DFT results

* Cu (Fm-3m), H-N pair (interstitial H and interstitial N), 108-site supercell: RPBE on rescaled r2SCAN geometries (remark: not checked against measurements) binding energy E$_b$ in the most energetically favorable arrangement identified (positive values indicate attraction) 0.006 eV